Computed values

BiNaRb2 [P6_3/mmc, no. 194] by hybrid DFT (HSE06) => energy of formation -0.43 eV/atom
PdRb2H6 [Fm-3m, no. 225] by hybrid DFT (HSE06) => energy of formation -0.27 eV/atom
Bi2CdO6 [P-31m, no. 162] by DFT (r2SCAN) => energy of formation -0.98 eV/atom
MoZrPtSe6 [P3m1, no. 156] by MACE-MPA-0 (machine-learned potential) (remark: doubtful: it includes the strain energy of another functional's geometry) => energy of formation -0.66 eV/atom